First-principles data

At the r2SCAN+rVV10 level, TlErSe2 (space group R-3m) shows an average Bader volume of Tl of 30.1 Å3, an average Bader volume of Er of 15.6 Å3 and an average Bader volume of Se of 32.9 Å3.

According to r2SCAN, ordered Hf0.5Zr0.5Ge (space group R-3m, No. 166) has a density of states at the Fermi energy including spin-orbit interaction of 0.20 per eV per atom.